Computed values

Within PBE0-D3(BJ), gaseous Se(nPr)Cl is found to have a dipole moment of 2.41 D, a HOMO energy of -6.47 eV, a computed HOMO-LUMO gap of 4.59 eV, a zero-point energy of 251.0 kJ/mol, a standard entropy at 298 K of 363 J/(mol K) and a harmonic wavenumber of the strongest infrared band of 3043 cm-1.
Within PBE0-D3(BJ), gaseous TaEtCl4 is found to have a dipole moment of 1.70 D, a HOMO energy of -8.38 eV, a computed HOMO-LUMO gap of 5.21 eV, a zero-point energy of 183.9 kJ/mol, a standard entropy at 298 K of 447 J/(mol K) and a harmonic wavenumber of the strongest infrared band of 365 cm-1.
Within PBE0-D3(BJ), gaseous PtHMe(cod) (cod: 1,5-cyclooctadiene) is found to have a dipole moment of 3.83 D, a HOMO energy of -6.36 eV, a computed HOMO-LUMO gap of 5.35 eV, a zero-point energy of 598.0 kJ/mol, a standard entropy at 298 K of 431 J/(mol K) and a harmonic wavenumber of the strongest infrared band of 2201 cm-1.
Within scalar-relativistic r2SCAN, an isolated pair of neutral Ti and Sb atoms (lowest electronic state found, positive if the Sb end is positive) is found to have a dipole moment (0.6 Å apart) of -3.97 D, a dipole moment (0.7 Å apart) of -2.93 D, a dipole moment (0.8 Å apart) of -2.62 D, a dipole moment (0.9 Å apart) of -3.06 D, a dipole moment (1 Å apart) of -5.36 D and a dipole moment (1.1 Å apart) of -5.01 D.